the gas-phase ligand exchange RuCl4 + SiH2Cl2 → RuHCl3 + SiHCl3 / ωB97X-D3(BJ) (remark: a ground state's spin is unsure) / entropy of reaction at 298 K and 1 bar 4.7 J/(mol K) / ΔZPE_rxn 1.2 kJ/mol
the gas-phase protolysis Ta(NH2)Cl4 + NH3 → Ta(NH2)2Cl3 + HCl / ωB97X-D3(BJ) / entropy of reaction at 298 K and 1 bar -0.9 J/(mol K) / ΔZPE_rxn -10.0 kJ/mol
gas-phase protolysis MoHCp(CO)3 + HCl → MoHCl(CO)3 + CpH / ωB97X-D3(BJ) / entropy of reaction at 298 K and 1 bar 50.4 J/(mol K) / ΔZPE_rxn 5.5 kJ/mol
reaction of ZrH2F2 with H2 to form ZrH3F and HF in the gas phase / ωB97X-D3(BJ) / entropy of reaction at 298 K and 1 bar 16.7 J/(mol K) / ΔZPE_rxn 6.9 kJ/mol
gas-phase oxygen transfer Rh(hfac)(CO) + N2O → RhO(hfac)(CO) + N2, hfac: hexafluoroacetylacetonate / ωB97X-D3(BJ) / entropy of reaction at 298 K and 1 bar 7.4 J/(mol K) / ΔZPE_rxn -8.9 kJ/mol
reaction of RhCl2F with HF to form RhClF2 and HCl in the gas phase / ωB97X-D3(BJ) / entropy of reaction at 298 K and 1 bar -4.6 J/(mol K) / ΔZPE_rxn -4.2 kJ/mol
gas-phase protonolysis MoOF4 + CH3CH(CH3)OH → MoO(CH3CH(CH3)O)F3 + HF / ωB97X-D3(BJ) / entropy of reaction at 298 K and 1 bar -27.4 J/(mol K) / ΔZPE_rxn -5.9 kJ/mol
reaction of SnH(CH3)3 with H2 to form SnH2(CH3)2 and CH4 in the gas phase / ωB97X-D3(BJ) / entropy of reaction at 298 K and 1 bar 16.3 J/(mol K) / ΔZPE_rxn 14.4 kJ/mol